Computed values

fcc Ar (Fm-3m), at 1.5 GPa | sX-LDA | calculated smallest direct gap: 9.875 eV | hole mass (harmonic mean over directions): 2.126 m_e [lab value: Ar (solid, Fm-3m) at ambient pressure: band gap = 14.16 eV (4.2 K, exciton absorption series limit)]